Computed values

We ran r2SCAN on TiVMo$_2$O$_6$ (R3, No. 146) (+2.4% biaxial strain parallel to (0001)) (remark: doubtful: the cells may be in different spin or electronic states, so their differences needn't come from the stated change) and found that its near-Fermi-level density of states (DOS, window half-width ≈ 0.2 eV) is 0.335 states/eV per atom, its spin polarization around the Fermi energy is 68.22 %, its maximum atom-resolved spin moment is 1.499 Bohr magnetons, its energy difference ΔE with respect to the unstrained lattice is 50.68 meV atom⁻¹ and its mean in-plane stress σ$_∥$ (positive = tensile) is 1.386 GPa.